Simulation summary

ordered Ba$_{3}$PI$_{1.5}$Cl$_{0.5}$ (C2/m); r2SCAN+rVV10; V$_{zz}$(P) 0.64 ×10²¹ V/m²; quadrupole asymmetry parameter for phosphorus 0.02; V$_{zz}$(Cl) 0.33 ×10²¹ V/m²; quadrupole asymmetry parameter for chlorine 0.14; magnitude of the Cl quadrupole coupling constant 0.643 MHz; highest Cl NQR frequency 0.323 MHz